DFT results

We ran BEEF-vdW on rev-vdW-DF2 geometries on an ordered monolayer of the thiol C8H18S (R-SH → RS* + H*, R = octyl, H* on a surface anion) on bare rutile TiO2(110) (5.23 molecules per nm², 2 per cell) (remark: not checked against measurements; sensitive to the slab's thickness; not every molecule is bonded to the surface; protons moved, so the layer isn't quite the equation's product) and found that its reaction energy per molecule (from the uncoated surface and the gas, negative if favourable) is -0.77 eV.